Simulation summary

Q: What does rev-vdW-DF2 give for EtCpH on Ir(211) (EtCpH: 1-ethylcyclopentadiene)?
A: The shortest C–Ir bond length between adsorbate and surface is 2.16 Å and the longest intra-adsorbate C-C bond length is 1.53 Å.

Q: What does r²SCAN-D4/SMD//B3LYP-D4 give for the aqueous cleavage of the Si-C bond of Si(CH3)3-CH3 (a cluster model of a low-k organosilicate) by water (3 further explicit waters, in pure water, dissociative path) (remark: this method missed its lab check)?
A: The reactant-complex free energy at 25 °C, referenced to the free reactants is 20.7 kJ/mol, the Gibbs energy of the first transition state relative to the separated reactants (Si-C breaks and H transfer, 25 °C) is 202.7 kJ/mol, the Gibbs free energy of the intermediate (bond cleaved, nothing in its place) relative to the separated reactants at 25 °C is 199.0 kJ/mol and the G$_{rel}$ of the product complex (25 °C, reference: infinitely separated reactants) is -79.6 kJ/mol.

Q: What does ωB97M-V//ωB97X-D3(BJ) give for the gas-phase dissociation Y(iPr-fmd)2⁺ → Y(iPr-fmd)⁺ + iPr-fmd (iPr-fmd: N,N'-diisopropylformamidinato) (remark: not checked against measurements)?
A: The dissociation energy at 0 K is 5.70 eV.

Q: What does PBE0-D3(BJ) give for the gas-phase reaction Co(MeCp)(C2H4)2 + NH3 → Co(NH2)(C2H4)2 + MeCpH?
A: The imaginary frequency of the transition state (absolute value) is 708 cm⁻¹, the internuclear distance of the partially broken N-H bond in the activated complex is 1.541 Å, the internuclear distance of the partially broken Co-C bond in the activated complex is 3.293 Å, the r‡(C···H), forming is 1.255 Å and the r‡(Co···N), forming is 1.932 Å.

Task: estimate the RPBE + harmonic transition-state theory on rescaled r²SCAN geometries and vibrations result for $\mathrm{C_{i}}$ migration in zirconium mononitride (Fm$\bar{3}$m) (at rest C takes a site of N and pushes that atom out) (remark: not checked against measurements; most of the impurity would be trapped at vacancies, so a measured diffusivity would be lower).
Answer: log₁₀[D(100 °C)/(m² s⁻¹)] -34.7, log₁₀[D(400 °C)/(m² s⁻¹)] -22.3, log₁₀[D(800 °C)/(m² s⁻¹)] -16.5, diffusion activation energy Q (from the slope of the Arrhenius plot at 400 °C) 2.06 eV and log10 D$_0$ (D$_0$ in m²/s, T = 400 °C) -6.8

Q: What does HSE06 on r²SCAN geometries give for a Zn atom (bonded to 5 O; 3.18 Å from the defect) at interstitial H (charge -1; as a hydroxyl; nearest metals In at 2.6 Å, In at 2.7 Å, Zn at 2.8 Å, Ga at 2.8 Å and Zn at 3.2 Å) in amorphous In-Ga-Zn-O (In:Ga:Zn = 2:1:1) (remark: such values missed their lab check; a learned potential made the glass; it may ionize in a larger cell; metals trap two of the electrons, and in HSE06 such forms are almost never as stable as charge +1)?
A: The ⁶⁷Zn quadrupolar coupling constant C_Q is -20.3 MHz.

Q: What does rev-vdW-DF2 give for the reaction SiOC(CF3)(CHC(CF3)(O))* → hfac* + Si* on Cu(111) (hfac: hexafluoroacetylacetonate) (remark: not checked against measurements)?
A: The energy of reaction with all species adsorbed separately is 0.40 eV.

Task: estimate the HISS result for an interstitial Rh atom in monoclinic hafnia (P2$_1$/c) (net spin 1 μB at charge +2 and 0 μB at charge +1) (remark: the host also self-traps holes; from an extrapolated curve; such barriers missed their lab check, and real ones can be far lower).
Answer: classical barrier to hole trapping by the defect in charge state +1, from configuration-coordinate curves 1.08 eV

Q: What does harmonic transition-state theory on optB88-vdW//rev-vdW-DF2 give for the reaction CH$_3$C(O)O* + O* → CH$_2$C(O)O* + OH* on the Rh(111) surface (remark: the same calculation in rev-vdW-DF2 missed its lab check on barriers)?
A: The log10 of the forward reaction rate per site in s⁻¹ at unit coverages and 200 °C is -6.1, the log10 of the forward reaction rate per site in s⁻¹ at unit coverages and 300 °C is -3.0, the log10 of the forward reaction rate per site in s⁻¹ at unit coverages and 400 °C is -0.7 and the lg(k$_{rev}$/s⁻¹) at 300 °C, site-normalised, unit coverages is 3.9.

Q: What does r²SCAN give for an O atom (bonded to 4 In; 3.90 Å from the defect) at an O vacancy holding two H (charge +2; as one H on metal and a hydroxyl; the missing O was bonded to 4 In; nearest metals In at 2.1 Å, In at 2.2 Å, In at 2.3 Å, In at 2.3 Å and In at 3.4 Å) in amorphous In-Ga-Zn-O (In:Ga:Zn = 10:1:1) (remark: such values missed their lab check; a learned potential made the glass; the sign means little, as η is near 1)?
A: The ¹⁷O C_Q is 2.62 MHz and the electric field gradient asymmetry parameter is 0.94.

Q: What does PBEsol on HSE06 geometries give for an interstitial Cu atom in α-aluminum oxide (charge +3, spin 1, about S6 symmetry, nucleus: O with 4 Al at 1.84 to 2.01 Å, 4.6 Å from the atom with the most spin, mean of 6 alike)?
A: The ¹⁷O Fermi contact term is -0.64 MHz, the anisotropic ¹⁷O hyperfine coupling constant b (A∥ = a + 2b) is -1.04 MHz, the ¹⁷O quadrupole coupling constant is 2.22 MHz and the Voronoi spin population of the atom is 0.011 electrons.

Task: estimate the rev-vdW-DF2 result for CHNH$_2$/Mo(321).
Answer: q$_{Bader}$(ads) -0.54 e, ΔWF on adsorption, 1.11 nm² per adsorbate -0.43 eV and highest harmonic wavenumber of the adsorbate 3433 cm⁻¹

Q: What does scalar-relativistic LDA give for an isolated system of one neutral aluminum atom and one neutral niobium atom (lowest electronic state found, head-on collision, by centre-of-mass energy) (remark: not checked against measurements)?
A: The closest-approach distance at 1 eV is 1.829 Å, the closest-approach distance at 3 eV is 1.714 Å, the closest-approach distance at 10 eV is 1.512 Å, the closest-approach distance at 30 eV is 1.275 Å, the closest-approach distance at 100 eV is 1.004 Å and the closest-approach distance at 300 eV is 0.737 Å.

Q: What does r²SCAN give for a Ga atom (neighbours O at 1.90, 1.90, 1.91 and 1.96 Å; H at 1.90 Å; nearest metal Ga at 3.10 Å; 1.9 Å from the defect) at an O vacancy holding one H (charge +1; as H on metal; the missing O was bonded to 1 In and 2 Ga; nearest metals Ga at 1.9 Å, Ga at 2.1 Å, In at 2.3 Å, Zn at 2.8 Å and Zn at 3.1 Å) in amorphous InGaZnO$_4$ (a-InGaZnO$_4$) (remark: such values missed their lab check; a learned potential made the glass; includes a lasting rearrangement of the glass)?
A: The ⁷¹Ga C_Q is 11.9 MHz and the electric field gradient asymmetry parameter is 0.59.

Task: estimate the r²SCAN+rVV10 result for polar orthorhombic (Pca21) Hf0.5Zr0.5O2 with Ce on 6.25% of the cation sites (clamped to the polar phase's (001) plane at +1% biaxial strain, in its own lowest orientation, one quasi-random Hf15Zr15Ce2O64 cell) (remark: not checked against measurements).
Answer: short lattice constant of the pseudocubic cell 5.039 Å, intermediate-length cell edge in the pseudocubic setting 5.117 Å and longest pseudocubic lattice parameter 5.323 Å

Q: What does RPBE//rev-vdW-DF2 give for N(CH$_3$)$_2$(ads) → CH$_3$NCH$_2$(ads) + H(ads) on hexagonal MoSi$_2$(10$\bar{1}$1) (Si termination) (remark: not checked against measurements)?
A: The energy of reaction with all species adsorbed separately is 0.12 eV.

Task: estimate the HSE06 on r²SCAN geometries result for the 99 O atoms in amorphous In-Ga-Zn-O (In:Ga:Zn = 1:2:1) (defect-free, quenched sample 2) (remark: such values missed their lab check; a learned potential made the glass).
Answer: mean absolute C_Q(¹⁷O) (all sites) 4.36 MHz, magnitude of the ¹⁷O quadrupole coupling constant C_Q averaged over the 64 atoms with 3 metal nearest neighbors 5.06 MHz and magnitude of the ¹⁷O quadrupole coupling constant C_Q averaged over the 35 atoms with 4 metal nearest neighbors 3.07 MHz

Task: estimate the transition-state theory on HSE06-D3(BJ)//r²SCAN+rVV10 with a ωB97M-V cluster correction result for the reaction Si2H6(g) → SiH3* + SiH3* (dissociative adsorption) at the two atoms of one dimer (bare Si and bare Si) on H-covered silicon (001) surface with 2×1 periodicity, apart from the reaction site, containing one subsurface C atom just under the reaction site (2.36 nm² cell) (remark: r2SCAN+rVV10 missed its lab check on barriers; a lower path may exist).
Answer: log rate (base 10, s⁻¹ per free site) with the gas at 1 Torr as the initial state, at 400 °C 0.9, log rate (base 10, s⁻¹ per free site) with the gas at 1 Torr as the initial state, at 600 °C 1.2, log rate (base 10, s⁻¹ per free site) with the gas at 1 Torr as the initial state, at 800 °C 1.5, log rate (base 10, s⁻¹ per free site) with the gas at 1 Torr as the initial state, at 1000 °C 1.7, common logarithm of the rate constant in s⁻¹ for the adsorbed reactant to cross the barrier at 400 °C 7.5 and common logarithm of the rate constant in s⁻¹ for the adsorbed reactant to cross the barrier at 600 °C 8.6

Task: estimate the r²SCAN ΔSCF on r²SCAN+rVV10 geometries result for a Cl atom (bonded to S, and to Si of the surface; one of 2 alike) of intact adsorbed SOCl2 on pristine p(2×2)-reconstructed Si(100) with buckled dimers (coverage 0.85 per nm²) (remark: not checked against measurements; at best metastable, as a reacted form is lower; a bond of the surface opens; less sure, as electrons probably drifted into a level that the hole pulls down).
Answer: Cl 2p3/2 binding energy shift relative to Cl bonded to S in gas-phase SOCl$_2$ -2.13 eV and screening contribution to the Cl 2p3/2 binding energy shift with respect to Cl bound to S in gaseous SOCl$_2$ -2.48 eV

Task: estimate the PBE0-D3(BJ) result for the gas-phase reaction [Ga(NHMe)3]2 → 2 Ga(NHMe)3 (remark: not checked against measurements).
Answer: heat of dissociation at 298 K 165.6 kJ/mol and reaction entropy ΔS$_r$ (298 K, 1 bar) 225 J/(mol K)

Q: What does ωB97M-V/SMD//B3LYP-D4 give for the second transition state in the aqueous cleavage of the Si-O bond of Si(OPO(OH)2)(OSiH3)2-OSiH3 (a cluster model of SiO2) by OH⁻ (3 further explicit waters, etchant at 1 mol/L, associative path; at this point: Si-O breaks and H transfer)?
A: The Si–O(leaving group) Wiberg bond index is 0.41, the charge of the central Si in Knizia's intrinsic atomic orbital scheme is 1.86 e and the IAO atomic charge on the departing O atom is -0.91 e.

Q: What does detailed balance with unit sticking on optB88-vdW//rev-vdW-DF2 give for CH$_3$C(CH$_3$)O* on Si-terminated C54-TiSi$_2$(111) (remark: the same calculation in rev-vdW-DF2 missed its lab check on binding energies)?
A: The log₁₀ of the desorption rate coefficient in s⁻¹ at 200 °C is 6.4, the log₁₀ of the desorption rate coefficient in s⁻¹ at 300 °C is 8.5 and the log₁₀ of the desorption rate coefficient in s⁻¹ at 400 °C is 10.0.

Task: estimate the PBE0-D3(BJ)//ωB97X-D3(BJ) result for an intermediate of the gas-phase oxidative addition PtCl2(CO) + SiH4 → PtH(SiH3)Cl2(CO) (singlet, with both the old and the new bonds) (remark: not checked against measurements).
Answer: 298 K enthalpy referenced to the isolated reactants -93.6 kJ/mol

Task: estimate the rev-vdW-DF2//r²SCAN+rVV10 result for the reaction 1/2 Cl2(g) → Cl(surface) on clean Pt(110) surface after uptake of 4.6 Cl atoms/nm² (0.87 nm² cell) (remark: r2SCAN+rVV10 missed its lab check; its electronic state is in doubt; r2SCAN+rVV10's magnetism here may be an artefact).
Answer: coverage-averaged reaction energy, 0 → this coverage -1.99 eV and coverage-averaged reaction energy, 2.3 nm⁻² → this coverage -1.98 eV